First-principles data

a-SiO2 with an OH site density of 4.1 sites/nm², WF6 adsorbed on a full inhibitor layer of bis(dimethylamino)dimethylsilane (bound by SiMe2(NMe2)2 + H* → SiC4H12N* + C2H7N; 2.1 per nm²), 1.45 nm² cell by r2SCAN+rVV10 (remark: not checked against measurements; one patch of a glass that a learned potential made; the slab has a lower form) -> E_ads of the molecule (negative = bound) -0.44 eV
OH- and NH-terminated β-Si3N4(0001) (6.0 OH/nm², 6.0 NH/nm²), bis(2,4-dimethylpentadienyl)ruthenium adsorbed, 1.50 nm² cell by rev-vdW-DF2//r2SCAN+rVV10 (remark: not checked against measurements; the slab has a lower form) -> E_ads of the molecule (negative = bound) -0.77 eV